Computed values

cleavage of NH3* into NH2* and H* on the (0001) face of ruthenium predosed with 1.9 Me-amd per square nanometre, 1.59 nm² cell, Me-amd: N,N'-dimethylacetamidinate by harmonic transition-state theory on optB88-vdW//rev-vdW-DF2 (remark: the same calculation in rev-vdW-DF2 missed its lab check on clean surfaces' barriers) → log10(kf/s⁻¹) at 200 °C 0.9, log10(kf/s⁻¹) at 300 °C 2.8, log10(kf/s⁻¹) at 400 °C 4.2, log10 of the site-normalized backward rate constant in s⁻¹ at unit coverages, 300 °C 0.7
the reaction Mo((CH3)3CN)2(NH2)* → Mo((CH3)3CN)2* + NH2* on Mo/N-terminated β-Mo2N(001) by harmonic transition-state theory on rev-vdW-DF2 (remark: this method missed its lab check on barriers; the program warned about an electronic state) → log10(kf/s⁻¹) at 200 °C 8.1, log10(kf/s⁻¹) at 300 °C 9.2, log10(kf/s⁻¹) at 400 °C 9.9, log10 of the site-normalized backward rate constant in s⁻¹ at unit coverages, 300 °C 6.9
reaction Mo(N(CH3)2)4* → Mo(CH3NCH2)(N(CH3)2)3* + H* on Si-terminated tetragonal MoSi2(112) precovered with 4.8 CH3 per nm², cell cross-section 1.65 nm^2 by harmonic transition-state theory on rev-vdW-DF2 (remark: this method missed its lab check on clean surfaces' barriers; the barrier may be too high, as the path starts above the reactants' lowest state; may be too fast, as any rise to the separated fragments isn't counted) → log10(kf/s⁻¹) at 200 °C -8.5, log10(kf/s⁻¹) at 300 °C -5.1, log10(kf/s⁻¹) at 400 °C -2.7, log10(reaction probability per collision from the gas) at 300 °C, site blocking by the layer ignored -17.8
reaction Ti(N(CH3)2)3(Cp)* → Ti(N(CH3)2)3* + (Cp)* on Si-terminated C54-TiSi2(111) precovered with 17.6 Ti per nm², cell cross-section 1.82 nm^2 by harmonic transition-state theory on optB88-vdW//rev-vdW-DF2 (remark: the same calculation in rev-vdW-DF2 missed its lab check on clean surfaces' barriers; the program warned about an electronic state; an adsorbed state may be short-lived; may be too fast, as any rise to the separated fragments isn't counted) → log10(kf/s⁻¹) at 200 °C 12.4, log10(kf/s⁻¹) at 300 °C 12.5, log10(kf/s⁻¹) at 400 °C 12.6